optB88-vdW//rev-vdW-DF2 gives a cycloocta-1,5-diene adlayer on Ir(100) (1.19 nm² cell, cod: 1,5-cyclooctadiene) (remark: not checked against measurements; a forced packing, past saturation) an average adsorption energy per adsorbate at a coverage of 4.2 nm⁻² (negative if bound) of -0.82 eV.